Calculated properties

4H-SiC in P63mc, Mg on Si's site next to Si on C's site, 4H polytype, charge -1, C3v symmetry, local vibrational mode: the highest of 4, mostly of atoms other than the defect's Mg, 2-fold degenerate; PBEsol at r2SCAN's lattice (remark: may lie within the host's longitudinal optical band); harmonic wavenumber: 953 cm^-1
monoclinic ZrO2, nickel substitutional on zirconium (Ni(Zr)), charge +1, spin 1/2, about C1 symmetry, nucleus: Ni with 6 O at 1.84 to 2.05 Å, part of the defect, 1.93 Å from the atom with the most spin; HSE06 (remark: not checked against measurements; a lower, rearranged state exists); nickel-61 quadrupolar coupling constant CQ: -13.9 MHz; asymmetry parameter η: 0.87
clean Cu(111) surface after addition of 18.2 N/nm², recoil ejection of N from the surface, T = 0 K, cell area A = 0.66 nm², E_recoil = 6.513 eV, outward and ⊥ surface, outermost N bound to 4 substrate Cu atoms, single trajectory; r2SCAN molecular dynamics; N kinetic energy perpendicular to the surface at 5.82 fs: 5.56 eV; N kinetic energy perpendicular to the surface at 12.54 fs: 3.51 eV; N kinetic energy perpendicular to the surface at 19.73 fs: 1.97 eV; N kinetic energy perpendicular to the surface at 31.34 fs: 1.15 eV; N kinetic energy perpendicular to the surface at 45.14 fs: 0.86 eV; N kinetic energy perpendicular to the surface at 60.3 fs: 0.73 eV
amorphous SiO2 with 4.1 OH/nm², band of the antisymmetric Si-O stretch of OH bonded to Si (mixed with the bend of OH bonded to Si; Si-O stretch of OH bonded to Si; one mode per cell), in-plane cell area of 1.5 nm²; r2SCAN+rVV10 (remark: one small patch, and a learned potential made the glass); average bond length for the stretching mode: 1.604 angstrom; axial component of the bond's Cartesian interatomic force constant: 30.4 eV/Å²; portion of the band attributable to the stated motion: 32 %
dicobalt hexacarbonyl tert-butylacetylene adsorbed on GaN(0001), with NH2 on three in four of the top Ga atoms and NH3 on the rest, coverage 0.95 per nm², intact; r2SCAN+rVV10 (remark: the slab has an unscreened polarization field); surface deformation energy: 0.03 eV; adsorbate strain energy (distortion/interaction analysis): 0.02 eV; interaction energy of the strained adsorbate and surface in the distortion/interaction analysis: -0.90 eV; adsorption energy contribution from nonlocal vdW correlation: -0.65 eV
(100)-oriented TiN with 11.2 × 10¹⁴ oxygen atoms/cm² added to its bare surface, recoil ejection of O from the surface, topmost O, bonded to 2 Ti atoms of the slab, initial velocity along the outward normal, 0.71 nm² supercell, T = 0 K; PBEsol on r2SCAN geometries (remark: not checked against measurements); unrelaxed removal energy of neutral O (all atoms fixed): 8.96 eV
sapphire (Al2O3), vacancy–gallium complex (Va(Al)–Ga(Al)), charge -1, spin 1, about C1 symmetry, nucleus: Al with 6 O at 1.83 to 1.96 Å, 8.25 Å from the atom with the most spin; PBEsol on HSE06 geometries (remark: the isotropic part lacks core polarization); isotropic hyperfine parameter a for ²⁷Al: -9.69 MHz; ²⁷Al anisotropic hyperfine constant b (A∥ = a + 2b): 0.47 MHz
TaC in Fm-3m, beryllium interstitial (Be(i)); PBEsol on r2SCAN geometries (remark: not checked against measurements); heat of solution of Be from bulk beryllium: 3.49 eV
In-Zn-O in the amorphous phase (In:Zn at. ratio 1:2), O atom (neighbours Zn at 1.94 Å (which has 4 O), Zn at 1.98 Å (4 O), Zn at 2.02 Å (4 O), In at 2.13 Å (4 O); 2.59 Å from the defect) at an O vacancy holding two H (charge 0; as two H on metals; the missing O was bonded to 1 In and 3 Zn; nearest metals Zn at 1.8 Å, In at 1.8 Å, Zn at 2.2 Å, Zn at 2.7 Å and In at 3.2 Å); r2SCAN (remark: such values missed their lab check; a learned potential made the glass); ¹⁷O quadrupole coupling C_Q (eQV_zz/h): -3.22 MHz; electric field gradient asymmetry parameter: 0.42
surface reaction Mo(C6H6)2_ads → Mo(C6H6)_ads + C6H6_ads on Mo5Si3(110), Si termination; r2SCAN+rVV10//rev-vdW-DF2 (remark: the same calculation in rev-vdW-DF2 missed its lab check; the path may rise further; only an estimate, as no saddle converged); transition-state energy relative to the adsorbed reactant: 2.39 eV; ETS − E(gas-phase reactant): 1.18 eV
ScF3(100) surface at a six-coordinate site, reaction Sc(Me2amd)* + 2 F* → Sc vacancy + ScF2(Me2amd)(g) (Me2amd = N,N'-dimethylacetamidinate) at a top Sc atom (originally bonded to 6 F), surface area of 1.62 nm² per cell; HSE06-D3(BJ)//r2SCAN+rVV10 (remark: not checked against measurements; includes a rearrangement of the surface; the vacancy's form may be peculiar to r2SCAN+rVV10); etch product desorption energy: 5.15 eV
2H-AlN, magnesium–gallium complex (Mg(Al)–Ga(Al)), charge 0, spin 1/2, about Cs symmetry, nucleus: Mg with 4 N at 1.99 to 2.24 Å, part of the defect, 2.24 Å from the atom with the most spin; r2SCAN on HSE06 geometries (remark: the isotropic part lacks core polarization); isotropic HFCC of magnesium-25: 6.60 MHz; anisotropic ²⁵Mg hyperfine coupling constant b (A∥ = a + 2b): -1.49 MHz
B-Ta2O5, boron substitutional on oxygen (B(O)), 8f site, CN = 2 (Ta), mean bond length 1.92 Å, with elemental-phase reservoirs; r2SCAN with HSE06 band edges (remark: an unsure finite-size correction; not checked against measurements); formation energy for EF in the middle of the band gap: 0.51 eV; lowest-formation-energy charge state at midgap: 5 e
interstitial F at the coincidence interface of C54 TiSi2(001) with N-terminated wurtzite AlN(000-1), interfacial area of 0.79 nm² per solute, 4:9 surface-cell matching, rotated 0.1°, strains of 2.5% and 1.9% applied to AlN, a the shortest and c the longest lattice axis; RPBE (remark: the same calculation in r2SCAN missed its lab check; an idealized interface, with no sites tried inside the AlN; the fracture surfaces are metastable; a lower, rearranged form on a fracture surface isn't counted; the conductor would break within itself first); Rice-Wang change in work of separation per solute atom, solute on the TiSi2 fracture surface (negative if embrittling): -2.02 eV
sulfur vacancy with an added fluorine atom near the interface of amorphous Al2O3 deposited on monolayer MoS2, at a depth of 1.5 Å in single-layer MoS2 from interface 1; HSE06+D3(BJ) (remark: one site in one model; a broken-symmetry spin state; not checked against measurements); binding energy Eb referenced to an isolated F atom, positive for a bound state, with the defect charge unchanged at -1: 3.74 eV
SiCl4 on Si-precovered (13.0 nm⁻²), Si-terminated NiSi2(111), in-plane cell area 1.15 nm²; rev-vdW-DF2; q_Bader(ads): -0.06 e; work-function difference between the surface with and without the adsorbate: -0.06 eV; highest harmonic vibrational frequency of the adsorbate: 589 cm^-1
1L Al2Se2Te (α-In2Se3 prototype, bottom→top Se-Al-Te-Al-Se), in a form that is polar, but stacked as AbBaC, on its own relaxed lattice; PBEsol (remark: not checked against measurements; the gap closes away from the polar form, so it's sensitive to the k-mesh); relative energy (polar phase set to zero): -11.68 meV per 5-atom cell
SnF4(s) in I4/mmm, etch reaction SnF4(s) + 3 C2H6(g) → SnF(C2H5)3(g) + 3 HF(g); HSE06-D3(BJ)//r2SCAN+rVV10 (remark: only r2SCAN+rVV10 has a lab check's verdict); energy change of the overall reaction per etched atom: 3.54 eV
tellurium substituting for sulfur in a free-standing 2H Janus MoSSe single layer; HSE06 (remark: such sites, shapes and spins missed their lab check); net spin magnetic moment (q = 0): 0.0 Bohr magnetons; separation between the Te atom and its closest neighbour, Mo, for q = 0: 2.70 angstrom; Bader partial charge on the Te atom, cell charge 0: -0.13 e
HfO2 in Pca2_1, indium substitutional on hafnium (In(Hf)), total magnetization (μB): 1 for q = -2, 0 for q = -3; HSE06 (remark: one charge is never the lowest (negative U); the same atoms are lower as another defect; from an extrapolated curve; such barriers missed their lab check, and real ones can be far lower); Marcus barrier for electron capture in charge state -2: 0.07 eV; Eb (Marcus), hole capture, q = -3: 2.50 eV
bare β-Ga2O3 (010) surface, Mo atom (bonded to 6 F, and to O of the surface) of intact adsorbed MoF6, θ = 0.73 nm⁻²; r2SCAN ΔSCF on r2SCAN+rVV10 geometries (remark: its lab check passed, but had no case like this; the surface is metastable, as it has a lower form; partly dissociated, with a bond stretched by over 18%; its calibration, in a metal, may not carry over; at best metastable, as a reacted form is lower; a bond of the surface opens; less sure, as electrons probably drifted into a level that the hole pulls down; functionals disagree widely; less sure for a transition metal in a compound); Mo 3d5/2 BE (vs. E_vac of the adsorbate-free surface, one-point calibration to experiment): 239.73 eV
gaseous SbH2(NHMe), name: dihydrido(methylamido)antimony; binary-encounter-Bethe (BEB) theory on G0W0 levels//ωB97X-D3(BJ) (remark: this method missed its lab check); peak electron-impact TICS: 11.4 Å²
bare MgO(100), C atom (bonded to O and Co; one of 2 alike) of intact adsorbed CoCp(CO)2, coverage 0.71 per nm²; r2SCAN ΔSCF on r2SCAN+rVV10 geometries (remark: not checked against measurements; less sure, as electrons probably drifted into a level that the hole pulls down); core-level C 1s binding-energy shift (relative to C bonded to O and Co in gaseous CoCp(CO)2): -0.32 eV; final-state (screening) part of the C 1s shift (relative to C bonded to O and Co in gaseous CoCp(CO)2): -1.02 eV
amorphous silicon oxycarbide with 9% C and no H (modelled as Si42C10O64), reaction Si-C + CH3OH → Si-OCH3 + H-C of one molecule with one Si-C bond, at one 1.93 Å bond picked as typical, with the attacked Si bonded to 2 O and 2 C, and the leaving C to 4 Si at angles of 109°, 113° and 117° to the bond; rev-vdW-DF2 on r2SCAN+rVV10 geometries (remark: the same calculation in r2SCAN+rVV10 missed its lab check on reaction energies; the glass is a bond-switching model; other bonds change too); energy of the product minus that of the free molecule plus the empty glass: -0.16 eV